## ordered Sc₁.₅In₀.₅N (P6₃/mmc)
DFT (r2SCAN) results
Wulff shape elongation: 1.34
flatness of the Wulff construction: 1
area fraction of the dominant facet family in the Wulff shape: 45 %
mean specific surface energy of the Wulff polyhedron: 1.49 J/m²
5 nm particle formation energy: -1.452 eV per atom
sphericity of the equilibrium crystal shape: 0.92

## Hf5O2 (C2/c)
DFT (r2SCAN) results
Wulff shape elongation: 1.03
flatness of the Wulff construction: 1.02
area fraction of the dominant facet family in the Wulff shape: 25 %
mean specific surface energy of the Wulff polyhedron: 1.957 J/m²
5 nm particle formation energy: -1.386 eV per atom
sphericity of the equilibrium crystal shape: 0.94

## perovskite YVO₃ (Pnma)
DFT (r2SCAN) results
Wulff shape elongation: 1.04
flatness of the Wulff construction: 1.058
mean specific surface energy of the Wulff polyhedron: 1.52 J/m²
5 nm particle formation energy: -3.165 eV per atom
sphericity of the equilibrium crystal shape: 0.93

## ordered ZnSe₀.₅S₀.₅ (P-4m2)
r2SCAN+rVV10 results
Wulff shape elongation: 1
flatness of the Wulff construction: 1.01
area fraction of the dominant facet family in the Wulff shape: 67 %
mean specific surface energy of the Wulff polyhedron: 0.61 J/m²
5 nm particle formation energy: -0.786 eV per atom
sphericity of the equilibrium crystal shape: 0.91

## barium tantalum nitride (Ba₂TaN₃) (C2/c)
r2SCAN+rVV10 results
Wulff shape elongation: 1.346
flatness of the Wulff construction: 1.28
area fraction of the dominant facet family in the Wulff shape: 41 %
mean specific surface energy of the Wulff polyhedron: 0.91 J/m²
5 nm particle formation energy: -1.210 eV per atom
sphericity of the equilibrium crystal shape: 0.84

## samarium copper phosphide (SmCu₄P₂) (P4₂/mnm)
DFT (r2SCAN) results
Wulff shape elongation: 1
flatness of the Wulff construction: 1.05
mean specific surface energy of the Wulff polyhedron: 1.11 J/m²
5 nm particle formation energy: -0.477 eV per atom
sphericity of the equilibrium crystal shape: 0.95
contribution of {001} to the surface area of the equilibrium crystal shape (ECS): 3.4 %

## Ni2GaO4 (Fd-3m)
DFT (r2SCAN) results
Wulff shape elongation: 1
flatness of the Wulff construction: 1
mean specific surface energy of the Wulff polyhedron: 1.436 J/m²
5 nm particle formation energy: -1.367 eV per atom

## scandium iron silicide (Sc₃Fe₂Si₃) (Cmcm)
DFT (r2SCAN) results
Wulff shape elongation: 1.13
flatness of the Wulff construction: 1.243
area fraction of the dominant facet family in the Wulff shape: 22 %
mean specific surface energy of the Wulff polyhedron: 1.66 J/m²
5 nm particle formation energy: -0.462 eV per atom
sphericity of the equilibrium crystal shape: 0.94

## TiRh2 (Pnma)
DFT (r2SCAN) results
Wulff shape elongation: 1.01
flatness of the Wulff construction: 1.01
area fraction of the dominant facet family in the Wulff shape: 19.2 %
mean specific surface energy of the Wulff polyhedron: 2.39 J/m²
5 nm particle formation energy: -0.522 eV per atom
sphericity of the equilibrium crystal shape: 0.97

## yttrium thallium antimonide (Y₁₀Tl₃Sb₃) (P-62m)
r2SCAN+rVV10 results
Wulff shape elongation: 1
flatness of the Wulff construction: 1.17
area fraction of the dominant facet family in the Wulff shape: 31 %
mean specific surface energy of the Wulff polyhedron: 1.20 J/m²
5 nm particle formation energy: -0.565 eV per atom
sphericity of the equilibrium crystal shape: 0.96

## YZr4N4 (I4/m)
DFT (r2SCAN) results
Wulff shape elongation: 1.05
flatness of the Wulff construction: 1
area fraction of the dominant facet family in the Wulff shape: 58.5 %
mean specific surface energy of the Wulff polyhedron: 1.52 J/m²
5 nm particle formation energy: -1.542 eV per atom
sphericity of the equilibrium crystal shape: 0.83

## La₃SiBr₃ (Pm-3m)
r2SCAN+rVV10 results
Wulff shape elongation: 1
flatness of the Wulff construction: 1
mean specific surface energy of the Wulff polyhedron: 0.571 J/m²
5 nm particle formation energy: -1.482 eV per atom

## zirconium tantalum telluride (Zr₂TaTe₆) (C2/m)
optB86b-vdW results
Wulff shape elongation: 1.03
flatness of the Wulff construction: 2.47
area fraction of the dominant facet family in the Wulff shape: 51 %
mean specific surface energy of the Wulff polyhedron: 0.40 J/m²
5 nm particle formation energy: -0.580 eV per atom
sphericity of the equilibrium crystal shape: 0.79

## NdCr₂Ge₂N (P4/mmm)
DFT (r2SCAN) results
Wulff shape elongation: 1
flatness of the Wulff construction: 1.276
mean specific surface energy of the Wulff polyhedron: 1.28 J/m²
5 nm particle formation energy: -0.494 eV per atom
sphericity of the equilibrium crystal shape: 0.96

## magnesium nickel phosphide (MgNi₃P₂) (C2/m)
DFT (r2SCAN) results
Wulff shape elongation: 1.04
flatness of the Wulff construction: 1.02
area fraction of the dominant facet family in the Wulff shape: 41 %
mean specific surface energy of the Wulff polyhedron: 1.246 J/m²
5 nm particle formation energy: -0.483 eV per atom
sphericity of the equilibrium crystal shape: 0.92

## yttrium silicide (Y₅Si₃) (P6₃/mcm)
r2SCAN+rVV10 results
Wulff shape elongation: 1
flatness of the Wulff construction: 1.22
area fraction of the dominant facet family in the Wulff shape: 24 %
mean specific surface energy of the Wulff polyhedron: 1.469 J/m²
5 nm particle formation energy: -0.524 eV per atom
sphericity of the equilibrium crystal shape: 0.97

## Y-In compound Y₂In (P6₃/mmc)
DFT (r2SCAN) results
Wulff shape elongation: 1.12
flatness of the Wulff construction: 1
area fraction of the dominant facet family in the Wulff shape: 53 %
mean specific surface energy of the Wulff polyhedron: 1.03 J/m²
5 nm particle formation energy: -0.262 eV per atom
sphericity of the equilibrium crystal shape: 0.94

## zirconium nitride (Zr₆N) (P-31m)
DFT (r2SCAN) results
Wulff shape elongation: 1.13
flatness of the Wulff construction: 1
area fraction of the dominant facet family in the Wulff shape: 31.4 %
mean specific surface energy of the Wulff polyhedron: 1.79 J/m²
5 nm particle formation energy: -0.283 eV per atom
sphericity of the equilibrium crystal shape: 0.96

## O3-NaTiO₂ (R-3m)
DFT (r2SCAN) results
Wulff shape elongation: 1
flatness of the Wulff construction: 1.09
mean specific surface energy of the Wulff polyhedron: 0.83 J/m²
5 nm particle formation energy: -2.624 eV per atom
sphericity of the equilibrium crystal shape: 0.84

## scandium copper oxide (Sc₆Cu₂O) (P2₁/c)
DFT (r2SCAN) results
Wulff shape elongation: 1.05
flatness of the Wulff construction: 1.03
area fraction of the dominant facet family in the Wulff shape: 20 %
mean specific surface energy of the Wulff polyhedron: 1.562 J/m²
5 nm particle formation energy: -0.649 eV per atom
sphericity of the equilibrium crystal shape: 0.97

## zirconium niobium carbide (ZrNb₃C₄) (R-3m)
DFT (r2SCAN) results
Wulff shape elongation: 1
flatness of the Wulff construction: 1
area fraction of the dominant facet family in the Wulff shape: 100 %
mean specific surface energy of the Wulff polyhedron: 1.597 J/m²
5 nm particle formation energy: -0.565 eV per atom
sphericity of the equilibrium crystal shape: 0.81

## Cu₂HgGeTe₂S₂ (C2)
r2SCAN+rVV10 results
Wulff shape elongation: 1.01
flatness of the Wulff construction: 1.07
area fraction of the dominant facet family in the Wulff shape: 23 %
mean specific surface energy of the Wulff polyhedron: 0.493 J/m²
5 nm particle formation energy: -0.137 eV per atom
sphericity of the equilibrium crystal shape: 0.95

## BaSr4O5 (C2/m)
DFT (r2SCAN) results
Wulff shape elongation: 1.011
flatness of the Wulff construction: 1
area fraction of the dominant facet family in the Wulff shape: 67 %
mean specific surface energy of the Wulff polyhedron: 0.55 J/m²
5 nm particle formation energy: -2.832 eV per atom
sphericity of the equilibrium crystal shape: 0.81

## calcium scandium copper silicide (CaSc₂Cu₄Si₄) (Immm)
DFT (r2SCAN) results
Wulff shape elongation: 1.02
flatness of the Wulff construction: 1.05
area fraction of the dominant facet family in the Wulff shape: 36 %
mean specific surface energy of the Wulff polyhedron: 1.468 J/m²
5 nm particle formation energy: -0.395 eV per atom
sphericity of the equilibrium crystal shape: 0.95

## zirconium copper antimonide (Zr₅CuSb₃) (P6₃/mcm)
r2SCAN+rVV10 results
Wulff shape elongation: 1.11
flatness of the Wulff construction: 1
area fraction of the dominant facet family in the Wulff shape: 53 %
mean specific surface energy of the Wulff polyhedron: 1.589 J/m²
5 nm particle formation energy: -0.540 eV per atom
sphericity of the equilibrium crystal shape: 0.93

## gadolinium osmium boride (Gd₂Os₃B₅) (C2)
DFT (r2SCAN) results
Wulff shape elongation: 1.06
flatness of the Wulff construction: 1.11
area fraction of the dominant facet family in the Wulff shape: 22 %
mean specific surface energy of the Wulff polyhedron: 2.08 J/m²
5 nm particle formation energy: -0.320 eV per atom
sphericity of the equilibrium crystal shape: 0.95

## thallium tungsten oxide (Tl₆WO₁₂) (R-3)
r2SCAN+rVV10 results
Wulff shape elongation: 1
flatness of the Wulff construction: 1.34
area fraction of the dominant facet family in the Wulff shape: 23 %
mean specific surface energy of the Wulff polyhedron: 0.927 J/m²
5 nm particle formation energy: -1.071 eV per atom
sphericity of the equilibrium crystal shape: 0.94

## C15 HfNi2 (Fd-3m)
DFT (r2SCAN) results
Wulff shape elongation: 1
flatness of the Wulff construction: 1
area fraction of the dominant facet family in the Wulff shape: 35 %
mean specific surface energy of the Wulff polyhedron: 2.328 J/m²
5 nm particle formation energy: -0.221 eV per atom
sphericity of the equilibrium crystal shape: 0.99

## potassium gallium selenide (K₃GaSe₃) (P2₁/c)
r2SCAN+rVV10 results
Wulff shape elongation: 1.055
flatness of the Wulff construction: 1.19
area fraction of the dominant facet family in the Wulff shape: 31 %
mean specific surface energy of the Wulff polyhedron: 0.32 J/m²
5 nm particle formation energy: -1.184 eV per atom
sphericity of the equilibrium crystal shape: 0.88

## zirconium cobalt phosphide (Zr₃CoP₂) (Pnma)
DFT (r2SCAN) results
Wulff shape elongation: 1.04
flatness of the Wulff construction: 1.1
area fraction of the dominant facet family in the Wulff shape: 31.1 %
mean specific surface energy of the Wulff polyhedron: 1.79 J/m²
5 nm particle formation energy: -0.940 eV per atom
sphericity of the equilibrium crystal shape: 0.94

## ScInO (R-3m)
DFT (r2SCAN) results
Wulff shape elongation: 1.07
flatness of the Wulff construction: 1
area fraction of the dominant facet family in the Wulff shape: 79 %
mean specific surface energy of the Wulff polyhedron: 0.68 J/m²
5 nm particle formation energy: -2.112 eV per atom
sphericity of the equilibrium crystal shape: 0.85

## Sc-Zr-Ni compound ScZr₂Ni (Cmcm)
DFT (r2SCAN) results
Wulff shape elongation: 1.08
flatness of the Wulff construction: 1.09
area fraction of the dominant facet family in the Wulff shape: 25.6 %
mean specific surface energy of the Wulff polyhedron: 1.64 J/m²
5 nm particle formation energy: 0.042 eV per atom
sphericity of the equilibrium crystal shape: 0.95